{"compound": "monoclinic Zr3Ti6CN2", "space_group": "C2/m", "system": "+2.4% biaxial strain parallel to (001)", "method": "HSE", "density of states within about 0.4 eV of the Fermi level [states/eV per atom]": 0.477, "energy relative to the unstrained cell [meV/atom]": 16.41, "mean in-plane stress, positive in tension [GPa]": 6.839}
{"compound": "tetragonal Hg4SSeTe2", "space_group": "I-42m", "method": "AM05", "volume [Å³/atom]": 31.2}
{"compound": "InGa3AlN5", "space_group": "R3m", "system": "-0.8% biaxial strain in the (0001) plane", "method": "HSE", "lattice constant a [Å]": 3.200, "lattice constant c [Å]": 39.94, "density [g/cm³]": 5.920, "mean distance to the nearest neighbour [Å]": 1.938, "shortest distance from Ga to its first shell of neighbours [Å]": 1.916, "longest distance from Ga to its first shell of neighbours [Å]": 1.962}
{"compound": "monoclinic CdSbCl", "space_group": "P2_1/m", "method": "optB88-vdW", "formation energy [eV/atom]": -0.67}
{"compound": "trigonal LiGeP", "space_group": "P3m1", "method": "M06-2X", "theoretical smallest direct gap [eV]": 4.745}
{"compound": "orthorhombic Ga2Al2PAs3", "space_group": "Amm2", "method": "GW (G0W0 from HSE06)", "theoretical smallest direct gap [eV]": 2.182}
{"compound": "tetragonal KNaMgTe2", "space_group": "I-4m2", "method": "vdW-DF3-opt1", "lowest optical phonon at the zone centre (negative if imaginary) [cm⁻¹]": 50.08}
{"compound": "monoclinic CaGeCl4", "space_group": "C2/m", "method": "r²SCAN", "hole mass (harmonic mean over directions) [m_e]": 1.187}
{"compound": "InGaZnO4", "space_group": "R3m", "system": "+1.5% uniaxial strain along [1-100], other dimensions held", "method": "GGA-PBEsol", "energy relative to the unstrained cell [meV/atom]": 2.034, "uniaxial stress, positive in tension [GPa]": 3.667}
{"compound": "monoclinic Co2SbAsTe2", "space_group": "P2_1", "method": "GGA-PBEsol", "lowest optical phonon at the zone centre (negative if imaginary) [cm⁻¹]": 93.25}
{"compound": "Ni2AuSi", "space_group": "P4/mmm", "method": "OFR2", "density of states within about 0.2 eV of the Fermi level [states/eV per atom]": 0.740, "mean Fermi velocity [10⁵ m/s]": 3.199}
{"compound": "orthorhombic Ag3NiCu2Sn2", "space_group": "Amm2", "method": "HSE", "theoretical band gap [eV]": 0.00}